| Compound | System | Functional | Remark | Net spin on all the Al atoms [electrons] | Net spin on all the C atoms [electrons] | Net spin on all the O atoms [electrons] |
|---|---|---|---|---|---|---|
| α-Al2O3 | C substitutional on O, spin-1/2 center with charge +1 and roughly C1 symmetry | HSE06 | this charge is never the stable one | 0.10 | 0.68 | 0.21 |